DFT results

ilmenite-type ZnMnO$_3$ by r2SCAN+U -> volume 9.8 Å³ per atom
TlCa2Nb3O10 (P21/c) by r²SCAN -> volume 13.9 Å³ per atom
pyrite-type PtAs$_2$, gap: HSE06, wavelength: 589, thickness: 500 by an independent-particle absorption spectrum with spin-orbit coupling (PBE, with HSE06's shift) -> calculated height of the onset of absorption above the band gap with spin-orbit coupling 0.77 eV, spread of the onset of absorption between polarisations with spin-orbit coupling 0.00 eV, absorption coefficient at 589 nm with spin-orbit coupling 37.67 per μm, limiting solar efficiency of a film 500 nm thick with spin-orbit coupling 10.6 %, refractive index at 589 nm with spin-orbit coupling 6.16, birefringence at 589 nm with spin-orbit coupling 0.000
Cs2LiTlF6 (Fm-3m) by GGA-PBEsol -> static permittivity 12.8
RbSrBi$_2$O$_6$ (P4/mmm) by r²SCAN -> volume 15.4 Å³ per atom
CaLaReH$_6$ (F-43m), temperature: 300, bands: hse06, carriers: holes, doping: 19 by phonons at Γ and the response to a field (r2SCAN) -> static permittivity, as AMSET was given it 16.9, polar phonon's effective energy 29 meV
CuTeCl (Cmcm) by HSE -> calculated band gap 0.46 eV [measured: CuTeCl (I41/amd): optical gap = 1.4 eV (single crystal, 298 K, spectral reflectance)]
Na2CdGeS4 (I-4) by r2SCAN+rVV10 -> volume 24.2 Å³ per atom
YAuAl (Pnma) by r²SCAN -> net moment 0.00 μB per atom
LiAl(CN$_2$)$_2$ (C2/c) by r²SCAN -> energy of formation -0.64 eV per atom
NaMgHgBi (F-43m) by PBEsol, at 300 K with vibrations -> volume at 300 K with vibrations by PBEsol 24.99 Å³ per atom
CaLaTc₄Si₄ (P4/mmm) by PBEsol, harmonic -> lowest optical phonon at Γ (negative if imaginary) by PBEsol 88 cm⁻¹, highest phonon at Γ without the LO shift by PBEsol 396 cm⁻¹, lowest phonon among the waves that double the cell (negative if imaginary) by PBEsol 44 cm⁻¹, most imaginary phonon (negative, or 0 if there is none) by PBEsol 0 cm⁻¹, top of the phonon spectrum by PBEsol 396 cm⁻¹, mean phonon frequency by PBEsol 224 cm⁻¹